| Crystal | Symmetry | System | Method | Volume [Å³/atom] |
|---|---|---|---|---|
| FeSi-type RuGe | - | at 1.5 GPa | r²SCAN | 14.2 |
| KLaHfSnO6 | P4mm | +1.2% biaxial strain in the (001) plane | MACE-MPA-0 (machine-learned potential) | 14.1 |